ωB97M-V//ωB97X-D3(BJ) gives gaseous OsH (name: osmium monohydride) an E(cation, optimized) − E(cation, neutral geometry) of 0.00 eV.

ωB97M-V//ωB97X-D3(BJ) gives gaseous NiOI (name: iodooxonickel) (remark: spin-contaminated; lacks the spin-orbit correction) a cation energy change on optimisation from the neutral molecule's geometry (cation isomerises) of -0.56 eV.

ωB97M-V//ωB97X-D3(BJ) gives gaseous SiI(OMe) (name: iodo(methoxo)silicon) an E(cation, optimized) − E(cation, neutral geometry) of -0.34 eV and a negative-ion energy change on relaxing from the neutral's geometry of -0.38 eV.

ωB97M-V//ωB97X-D3(BJ) predicts that gaseous GeMe(OMe) (name: methoxo(methyl)germanium) has an E(cation, optimized) − E(cation, neutral geometry) of -0.37 eV and a negative-ion energy change on relaxing from the neutral's geometry of -0.16 eV.

ωB97M-V//ωB97X-D3(BJ) gives gaseous HfCl(OEt) (name: chloro(ethoxo)hafnium) (remark: the spin-orbit correction may lower a closed shell slightly too much) an E(cation, optimized) − E(cation, neutral geometry) of -0.51 eV and a negative-ion energy change on relaxing from the neutral's geometry of -0.16 eV.

ωB97M-V//ωB97X-D3(BJ) gives gaseous AsH (name: arsenic monohydride) an E(cation, optimized) − E(cation, neutral geometry) of 0.00 eV and a negative-ion energy change on relaxing from the neutral's geometry of 0.00 eV.

ωB97M-V//ωB97X-D3(BJ) gives gaseous Zr(SiH3)4 (name: tetrakis(silyl)zirconium) a cation energy change on optimisation from the neutral molecule's geometry (cation isomerises) of -2.97 eV and a negative-ion energy change on relaxing from the neutral's geometry of -0.33 eV.

ωB97M-V//ωB97X-D3(BJ) predicts that gaseous Nb(OMe) (name: methoxoniobium) has an E(cation, optimized) − E(cation, neutral geometry) of -0.42 eV and a negative-ion energy change on relaxing from the neutral's geometry of -0.02 eV.

ωB97M-V//ωB97X-D3(BJ) gives gaseous SiF2 (name: silicon difluoride) an E(cation, optimized) − E(cation, neutral geometry) of -0.41 eV and a negative-ion energy change on relaxing from the neutral's geometry of -0.13 eV.

ωB97M-V//ωB97X-D3(BJ) gives gaseous YCp2 (name: bis(cyclopentadienyl)yttrium) an E(cation, optimized) − E(cation, neutral geometry) of -0.04 eV.

ωB97M-V//ωB97X-D3(BJ) predicts that gaseous WSF2 (name: difluorosulfidotungsten) has an E(cation, optimized) − E(cation, neutral geometry) of -0.09 eV and a negative-ion energy change on relaxing from the neutral's geometry of -0.39 eV.

ωB97M-V//ωB97X-D3(BJ) predicts that gaseous TeH(SiMe3) (name: hydrido(trimethylsilyl)tellurium) has an E(cation, optimized) − E(cation, neutral geometry) of -0.23 eV.

ωB97M-V//ωB97X-D3(BJ) gives gaseous SiH2(NH2) (name: amidodihydridosilicon) an E(cation, optimized) − E(cation, neutral geometry) of -0.98 eV and a negative-ion energy change on relaxing from the neutral's geometry of -0.72 eV.

ωB97M-V//ωB97X-D3(BJ) predicts that gaseous RhF3 (name: rhodium trifluoride) (remark: a ground state's spin is unsure) has an E(cation, optimized) − E(cation, neutral geometry) of -0.15 eV and a negative-ion energy change on relaxing from the neutral's geometry of -0.54 eV.

ωB97M-V//ωB97X-D3(BJ) predicts that gaseous MgH(NMe2) (name: (dimethylamido)hydridomagnesium) has an E(cation, optimized) − E(cation, neutral geometry) of -0.23 eV.

ωB97M-V//ωB97X-D3(BJ) predicts that gaseous Ir(hfac)(CO) (name: carbonyl(hexafluoroacetylacetonato)iridium) has an E(cation, optimized) − E(cation, neutral geometry) of -0.17 eV and a negative-ion energy change on relaxing from the neutral's geometry of -0.42 eV.